Calculated properties

extra C atom at an interstitial site near the amorphous HfO2/amorphous InGaZn4O7 interface, 4.5 Å into the amorphous InGaZn4O7 from interface 2, bonded to 3 O at charge +4, bonded to 1 Ga + 2 O at charge +2 by r2SCAN (remark: one site in one model; includes a wider rearrangement of the stack; the defect moves or rebonds away from this site; not converged with the cell's size; the same calculation in HSE06 missed its lab check) -> effective correlation energy U_eff at charge state +3 -0.85 eV
Nb substituting for Hf near the a-HfO2/a-SiO2 interface, layer: amorphous HfO2, distance from interface 2: 0.2 Å, bonded atoms: 7 O by TASK (remark: one site in one model; not converged with the cell's size; the same calculation in HSE06 missed its lab check) -> effective correlation energy U_eff at charge state 0 1.34 eV, effective correlation energy U_eff at charge state -1 0.11 eV